DFT results

compound, space group, case, functional, remark, result
InSeS, "P2_1/c, no. 14", "indium-site gallium (GaIn), on 1 of 8 sublattice sites", HSE06, -, calculated widest band gap in the vicinity of the Fermi level 2.173 eV; calculated E_LUMO − E_HOMO 2.173 eV
Hf3TiP4, -, "(11-20) film, about 7 Å thick", PBEsol+DMFT, -, maximum long-time d-shell magnetic moment in the paramagnetic phase 0.259 μB; largest instantaneous d-shell magnetic moment 1.622 μB; mass enhancement factor 1.095
InGa5Te3Se3, "Cm, no. 8", "two-dimensional (2D) nanosheet, 2 layers thick", HISS, -, calculated bandgap 2.45 eV
FeCoPd2P2, "P-4m2, no. 115", "phosphorus-site chlorine (ClP), on 1 of 8 sublattice sites", r²SCAN, -, a-axis length 3.615 Å; lattice parameter c 5.825 Å; average bond length at the dopant site (5 nearest neighbors) 2.255 Å; relative change in mean atomic volume 1.347 %
ZrMnGa5, P4/mmm, -, PBEsol+DMFT, -, maximum long-time d-shell magnetic moment in the paramagnetic phase 1.045 μB; largest instantaneous d-shell magnetic moment 2.152 μB
9R-BaRuO3, R-3m, "S substituting for O (site 2 of 2), 1 in 18", r²SCAN, -, density of states N(E) averaged over approximately EF ± 0.4 eV 0.591 states/eV per atom
ZrTi2N3, "P-3m1, no. 164", "zirconium-site bismuth (BiZr), on 1 of 8 sublattice sites", GGA-PBEsol, -, density of states N(E) averaged over approximately EF ± 0.4 eV 0.391 states/eV per atom
Cd6SSe3Te2, "Pm, no. 6", "tellurium-site antimony (SbTe) (site 1 of 2), on 1 of 8 sublattice sites", MACE-MPA-0 (machine-learned potential), -, substitution energy E_sub 1.27 eV
Sr2CuO2Cl2, "I4/mmm, no. 139", "neutral missing strontium atom (VSr), supercell of 35 atoms", r²SCAN, -, density of states N(E) averaged over approximately EF ± 0.4 eV 0.190 states/eV per atom
TiNbRu2, "P4/mmm, no. 123", "neutral titanium-on-niobium antisite (TiNb), supercell of 32 atoms", r²SCAN, -, density of states N(E) averaged over approximately EF ± 0.4 eV 0.674 states/eV per atom
Pb2CdSeTe2 (11-20) surface, "P3m1, no. 156", d_slab = 8.7 Å, BLYP, -, calculated bandgap 0.97 eV
B2PSb, "R3m, no. 160", "phosphorus-site silicon (SiP) (site 2 of 2), on 1 of 18 sublattice sites", GGA-PBEsol, -, calculated widest band gap in the vicinity of the Fermi level 0.280 eV; calculated E_LUMO − E_HOMO 0.000 eV
rock-salt YSb (001) surface, "Fm-3m, no. 225", d_slab = 15.3 Å, HSE06, doubtful: it includes the strain energy of another functional's geometry, γ_surf 0.58 J m⁻²
WC-type MoN, -, "molybdenum-site scandium (ScMo), with 25% scandium", AM05, -, density of states N(E) averaged over approximately EF ± 0.4 eV 0.295 states/eV per atom
Fe2Ge, -, "(10-10)-oriented film, thickness ~11 Å, Pt replacing the outermost Fe atoms", BLYP, -, net spin moment 1.18 μB/atom
ZrTiTe4, "P2/m, no. 10", "zirconium-site scandium (ScZr), on 1 of 4 sublattice sites", HSE06, doubtful: it includes the strain energy of another functional's geometry, substitution energy E_sub -0.41 eV
Sr2GeO4, Fddd, -, HSE06, -, E_form -2.57 eV/atom
LaZnPS, "R-3m, no. 166", "neutral missing phosphorus atom (VP), pure-element reservoirs, 32-atom supercell", HSE06, doubtful: it includes the strain energy of another functional's geometry, formation energy 3.04 eV
Ga6AlSb7, "P1, no. 1", -, OFR2, -, calculated widest band gap in the vicinity of the Fermi level 0.346 eV; calculated E_LUMO − E_HOMO 0.346 eV
Y3PtAl3Ge2, "P-62m, no. 189", "neutral missing germanium atom (VGe), supercell of 27 atoms", r²SCAN, -, density of states N(E) averaged over approximately EF ± 0.4 eV 0.370 states/eV per atom
Ti6CuTeSe, "P-6, no. 174", -, r²SCAN, -, E_form -0.52 eV/atom
Mg2ZrPt3, "P-3m1, no. 164", "magnesium-site indium (InMg) (site 3 of 3), on 1 of 12 sublattice sites", r²SCAN, -, substitution energy E_sub 0.49 eV
Ti5TaRu6, "Immm, no. 71", "neutral tantalum-on-ruthenium antisite (TaRu) (next to 2 Ta and 6 Ti), pure-element reservoirs, 24-atom supercell", r²SCAN, -, formation energy 1.67 eV
FeCo4Sb4, "I4/m, no. 87", -, GGA-PBEsol, -, theoretical density 8.610 g cm⁻³; mean nearest-neighbour distance 2.499 Å; a-axis length 9.258 Å; lattice parameter c 3.504 Å; mean separation ⟨d⟩ between iron and its 9 closest neighbors 2.525 Å; mean separation ⟨d⟩ between cobalt and its 9 closest neighbors 2.547 Å